wurtzite gallium nitride (P6$_3$mc), calcium–vacancy defect pair (Ca$_{\mathrm{Ga}}$–V$_{\mathrm{N}}$), charge +1, spin 1/2, about Cs symmetry, nucleus: Ga with 3 N at 1.88 to 1.89 Å, 3.61 Å from the atom with the most spin / HSE06 hybrid DFT / ⁶⁹Ga quadrupole coupling constant 90.7 MHz / EFG asymmetry (V$_{xx}$ − V$_{yy}$)/V$_{zz}$ 0.06 / atomic spin population (Voronoi partitioning) 0.126 electrons / integrated p spin density inside the atomic PAW sphere 0.028 electrons / d-orbital spin population in the atom's PAW sphere 0.008 electrons